First-principles data

h-BN, Be_B-Be_B associate, at the measured lattice, charge -1, spin 1/2, about C2 symmetry, nucleus: B with 3 N at 1.41 to 1.47 Å, 2.86 Å from the atom with the most spin, mean of 2 alike; HSE06 (remark: in a test radical the isotropic part was over 25% off the all-electron value); boron-11 hyperfine tensor eigenvalue closest to zero: -1.86 MHz; intermediate-magnitude principal value of A(¹¹B): -3.41 MHz; largest-magnitude principal value of A(¹¹B): -3.71 MHz; core-polarization contribution to the ¹¹B isotropic hyperfine coupling constant: -0.34 MHz